DFT results

compound  space group  theory  result
C₁₈H₁₃Cl₂N₃OS  P1̄, triclinic  r2SCAN+rVV10  absolute value of eQV_zz/h at the sulfur nucleus 30.1 MHz; S NQR frequency ν_NQR (highest line) 17.1 MHz
AgMnSe₂  P3m1, trigonal  r²SCAN  E_form -0.50 eV atom⁻¹